Simulation summary

ZrSc3Sb2 [P-4m2], neutral interstitial Zr (Zr_i), 24-atom cell, from the pure elements by MACE-MPA-0 (machine-learned potential) (remark: doubtful: a label or description may not fit the structure that was computed) => E_f 2.82 eV
InSb2Te4, neutral antisite Te on the In sublattice (Te_In) in a sheet, 28-atom cell, from the pure elements by DFT-HSE06 (remark: doubtful: it includes the strain energy of another functional's geometry) => E_f 1.23 eV
Cu2ThBa2Se5 [C2/m], neutral Cu vacancy (V_Cu), 30-atom cell, from the pure elements by r2SCAN+D3(BJ) => E_f 0.68 eV
In3Ag3Ni4 [P-3m1], neutral Ni vacancy (V_Ni) (site 2 of 2), 30-atom cell, from the pure elements by DFT-r2SCAN => E_f -0.08 eV
In8Te3Se3S2 [Pm], neutral S-on-Se antisite (site 3 of 3), 32-atom cell, from the pure elements by r2SCAN+D3(BJ) => E_f -0.16 eV
ZnCd3S3Se [Amm2], neutral S vacancy (V_S) (next to 3 Cd and 1 Zn), 32-atom cell, from the pure elements by DFT-HSE06 => E_f 2.47 eV
NbTaHf [P3m1], neutral antisite Nb on the Ta sublattice (Nb_Ta), 27-atom cell, from the pure elements by DFT (LDA) (remark: doubtful: it includes the strain energy of another functional's geometry) => E_f -0.09 eV
AuK3Se2 [R-3c], neutral interstitial Se (Se_i), 24-atom cell, from the pure elements by optPBE-vdW (remark: doubtful: it includes the strain energy of another functional's geometry) => E_f 0.55 eV
MoTa2N3 [P-62m], neutral Mo vacancy (V_Mo), 36-atom cell, from the pure elements by SCAN+rVV10 (remark: doubtful: it includes the strain energy of another functional's geometry) => E_f 0.33 eV
In9La2Ca [P4/mmm], neutral In vacancy (V_In) (site 3 of 4), 24-atom cell, from the pure elements by DFT-r2SCAN => E_f 1.12 eV
Pt2SrO6 [P-31m], neutral O vacancy (V_O), 27-atom cell, from the pure elements by MACE-MPA-0 (machine-learned potential) => E_f 2.38 eV
Sc4Sb2PS [P2/m], neutral antisite Sb on the S sublattice (Sb_S), 32-atom cell, from the pure elements by PET-OMAD-S (machine-learned potential) => E_f 2.49 eV
Be2SrP2 [I4/mmm], neutral P vacancy (V_P), 25-atom cell, from the pure elements by r2SCAN+rVV10 => E_f 3.57 eV
Bi2Pd6Sr3Sb [P-3m1], neutral antisite Sb on the Bi sublattice (Sb_Bi), 36-atom cell, from the pure elements by DFT-r2SCAN => E_f -0.32 eV
Ir3MnLa2 [R-3m], neutral Ir vacancy (V_Ir), 24-atom cell, from the pure elements by DFT-HSE06 (remark: doubtful: it includes the strain energy of another functional's geometry) => E_f 2.42 eV
Ca5Si2Bi [Fmmm], neutral antisite Ca on the Bi sublattice (Ca_Bi), 32-atom cell, from the pure elements by DFT-r2SCAN => E_f 4.69 eV